Computed values

## In2S3(11-20) (R-3), thickness t = 9.7 Å
LDA results
surface energy per unit area: 0.5 J m-2

## Zr2CN(11-20) (R-3m), thickness t = 9.9 Å
WC results
remark: doubtful: it includes the strain energy of another functional's geometry
surface energy per unit area: 3.2 J m-2

## ordered Ga0.5Al0.5Bi(11-20) (P3m1), thickness t = 4.5 Å
SevenNet-l3i5 (machine-learned potential) results
surface energy per unit area: 0.3 J m-2

## D022 VNi3 (I4/mmm), (100) surface, 7.1 Å film
WC results
remark: doubtful: it includes the strain energy of another functional's geometry
surface energy per unit area: 3.3 J m-2

## ordered Mg0.5Zn0.5O(110) (P4/mmm), thickness t = 10.6 Å
PBE+D3(BJ) results
remark: doubtful: it includes the strain energy of another functional's geometry
surface energy per unit area: 1.1 J m-2

## Al2BAs3(11-20) (P3m1), thickness t = 9.5 Å
PET-MAD-S 1.6 (machine-learned potential) results
surface energy per unit area: 0.7 J m-2

## L12 AuCu3(111) (Pm-3m), thickness t = 8.6 Å
GGA-PBE results
remark: doubtful: it includes the strain energy of another functional's geometry
surface energy per unit area: 1.1 J m-2

## IrInBi(110) (F-43m), thickness t = 6.8 Å
PET-OMAD-S (machine-learned potential) results
surface energy per unit area: 0.8 J m-2

## InAl2(10-10) (P-3m1), thickness t = 15.9 Å
GGA-PBE results
surface energy per unit area: 0.2 J m-2

## Ge2N2O(010) (Cmc2_1), thickness t = 11.7 Å
RPBE results
remark: doubtful: it includes the strain energy of another functional's geometry
surface energy per unit area: 1.3 J m-2

## Ti(10-10) (P6/mmm), thickness t = 6.6 Å
GGA-PBEsol results
remark: doubtful: it includes the strain energy of another functional's geometry
surface energy per unit area: 2.6 J m-2
measured: Ti (phase not stated): mean surface energy = 1.69 J/m² (at melting point)

## ordered Hf0.5Ti0.5O2(100) (C2/m), thickness t = 15.1 Å
SevenNet-0+D3(BJ) (machine-learned potential) results
surface energy per unit area: 1.2 J m-2

## ilmenite-type LiNbO3 (R-3), (0001) surface, 18.9 Å film
GGA-PBEsol results
surface energy per unit area: 0.3 J m-2

## AgCu2Al3(110) (P2/m), thickness t = 9.5 Å
LDA results
remark: doubtful: it includes the strain energy of another functional's geometry
surface energy per unit area: 0.9 J m-2

## ordered AlP0.5As0.5(11-20) (P3m1), thickness t = 5.9 Å
PBE+D4 results
remark: doubtful: it includes the strain energy of another functional's geometry
surface energy per unit area: 1.0 J m-2

## B1 InN(001), thickness t = 4.6 Å
GGA-PBE results
remark: doubtful: it includes the strain energy of another functional's geometry
surface energy per unit area: 0.7 J m-2

## pyrite-type CuS2(001), thickness t = 11.4 Å
PBE+D3 results
remark: doubtful: it includes the strain energy of another functional's geometry
surface energy per unit area: 0.5 J m-2

## fcc Ca(110) (Fm-3m), thickness t = 17.4 Å
WC results
remark: doubtful: it includes the strain energy of another functional's geometry
surface energy per unit area: 0.6 J m-2

## CaN2(100) (I4/mmm), thickness t = 7.1 Å
MACE-MPA-0 (machine-learned potential) results
surface energy per unit area: 0.4 J m-2

## rutile TiO2(110), thickness t = 9.7 Å
r²SCAN results
surface energy per unit area: 1.0 J m-2
measured: TiO2 (rutile, P42/mnm): mean surface energy = 2.2 J/m² (surface enthalpy)

## MnPdGe(10-10) (P-62m), thickness t = 4.1 Å
GGA-PBEsol results
surface energy per unit area: 1.5 J m-2

## Cs2GeCS(11-20) (P-6m2), thickness t = 7.1 Å
GGA-PBE results
remark: doubtful: it includes the strain energy of another functional's geometry
surface energy per unit area: -0.6 J m-2

## fct FePt(110), thickness t = 7.6 Å
GGA-PBE results
remark: doubtful: it includes the strain energy of another functional's geometry
surface energy per unit area: 2.2 J m-2

## IrNiSi2 (Pmn21), (100) surface, 5.2 Å film
GGA-PBE results
surface energy per unit area: 1.9 J m-2